First-principles data

Task: estimate the LDA result for CoSn₄ [I4₁/acd] (remark: doubtful: it includes the strain energy of another functional's geometry).
Answer: formation energy 0.02 eV per atom

Q: What does GAM give for Au5Ag2 [P-1]?
A: The density of states within about 0.4 eV of the Fermi level is 0.265 states/eV per atom.

Q: What does optB88-vdW give for bismuth at the germanium position (site 3 of 6) in Ge₆Si₃C [Cm] (1 in 18) (remark: doubtful: it includes the strain energy of another functional's geometry)?
A: The substitution energy is 1.89 eV.

Q: What does r2SCAN give for Zr₃Pd₄Sb₄ [P1]?
A: The lattice constant a is 4.193 Å, the lattice constant b is 6.907 Å and the lattice constant c is 7.986 Å.

Q: What does HISS give for the (101) surface plane of CuAl₅ [P4/mmm] (5.4 Å film)?
A: The calculated band gap is 0.00 eV.

Task: estimate the r2SCAN result for silicon at the germanium position in BaNiGe [Pnma] (1 in 8).
Answer: lattice constant a 6.013 Å, lattice constant b 4.168 Å, lattice constant c 12.04 Å, mean distance from the doped site to its 3 nearest neighbours 2.236 Å and change in volume per atom -0.313 %

Q: What does OFR2 give for a (100) surface slab of CaAuGa (about 8 Å thick (on the ordered crystal's own axes), with Y for the outermost Ca)?
A: The density of states within about 0.2 eV of the Fermi level is 0.600 states/eV per atom.

Task: estimate the HISS result for an isolated sheet of Hf₃PtSe₈ [C2/m] (1 layer).
Answer: electron affinity 4.54 eV